According to harmonic transition-state theory on RPBE//rev-vdW-DF2, decomposition of adsorbed CH3NH to adsorbed CH3 and adsorbed NH on the Mo(321) surface has a decadic logarithm of the forward rate coefficient in s⁻¹ at 200 °C of -2.3, a decadic logarithm of the forward rate coefficient in s⁻¹ at 300 °C of 0.5, a decadic logarithm of the forward rate coefficient in s⁻¹ at 400 °C of 2.4 and a log₁₀(k_−1/s⁻¹), reverse step, per site with θ = 1 for each reacting adsorbate, T = 300 °C of -7.6.
At the harmonic transition-state theory on optB88-vdW//rev-vdW-DF2 level, the reaction Ru(acac)* → Ru(CH3C(O)CHC(CH2)O)* + H* on Ru(0001) (acac: acetylacetonate) (remark: the same calculation in rev-vdW-DF2 missed its lab check on barriers) shows a decadic logarithm of the forward rate coefficient in s⁻¹ at 200 °C of 8.6, a decadic logarithm of the forward rate coefficient in s⁻¹ at 300 °C of 9.2, a decadic logarithm of the forward rate coefficient in s⁻¹ at 400 °C of 9.5 and a log₁₀(k_−1/s⁻¹), reverse step, per site with θ = 1 for each reacting adsorbate, T = 300 °C of 4.2.